Calculated properties

We ran r2SCAN+rVV10 on tetragonal CoPt(100) on top of tetragonal NbP(103) and found that its work per unit area to separate the interface into two free surfaces is 3.32 J m⁻², its closest atomic contact across the interface is 2.18 Å and its contact potential across the interface is -0.543 eV.
We ran r2SCAN+rVV10 on P213 PdGa(100) on Pnma NiSi(011), fit 3 and found that its work per unit area to separate the interface into two free surfaces is 2.57 J m⁻², its closest atomic contact across the interface is 2.37 Å and its contact potential across the interface is -0.119 eV.
We ran r2SCAN+rVV10 on P42/mnm TaO2(110) on P63mc AlN(11-20) and found that its closest atomic contact across the interface is 1.81 Å and its interface dipole potential is 0.615 eV.
When B2 TmTl(100)/tetragonal WO3(001) is calculated with r2SCAN+rVV10 with HSE06 band edges (remark: this method failed a lab check: a barrier's change between two metals on one substrate; 4f levels left out), the Schottky barrier to the conduction band is -1.06 eV and the Schottky barrier to the valence band is 2.73 eV.
We ran r2SCAN meta-GGA on Mg3Ba on top of a-Al2O3 (remark: a learned potential made the glass; this method failed a lab check: effective work function on HfO₂) and found that its eWF is 3.31 eV.
We ran r2SCAN+rVV10 with HSE06 band edges on rhombohedral Pt3Te4(0001)/cubic Rb2PbCl6(111) (remark: this method failed a lab check: a barrier's change between two metals on one substrate) and found that its Schottky barrier to the conduction band is 0.155 eV and its Schottky barrier to the valence band is 2.12 eV.
We ran r2SCAN+rVV10 on face-centered cubic Pt(111) on top of orthorhombic YCuS2(100) and found that its closest atomic contact across the interface is 2.26 Å and its interface dipole potential is 1.22 eV.
When body-centered cubic K(110) on top of skutterudite CoSb3(110) is calculated with r2SCAN+rVV10, the closest atomic contact across the interface is 3.20 Å.
When hexagonal Y5Ge3(10-10)/orthorhombic LaAsTe(101) is calculated with r2SCAN+rVV10 with HSE06 band edges (remark: this method failed a lab check: a barrier's change between two metals on one substrate), the Schottky barrier to the conduction band is 0.108 eV and the Schottky barrier to the valence band is 0.347 eV.
We ran r2SCAN+rVV10 with HSE06 band edges on rhombohedral CdCN2(11-20) covered by cubic AlAs(110) and found that its hole barrier from AlAs into CdCN2 is 1.28 eV and its electron barrier from CdCN2 into AlAs is -0.341 eV.
We ran r2SCAN+rVV10 with HSE06 band edges on orthorhombic CaZrO3(001) covered by cubic CoCr2O4(110) and found that its hole barrier from CoCr2O4 into CaZrO3 is 1.75 eV and its electron barrier from CaZrO3 into CoCr2O4 is -0.0303 eV.
When tetragonal AlInP2(112) [zincblende (110)] covered by cubic AlP(110) is calculated with r2SCAN+rVV10 with HSE06 band edges, the hole barrier from AlP into AlInP2 is -0.541 eV and the electron barrier from AlInP2 into AlP is -0.463 eV.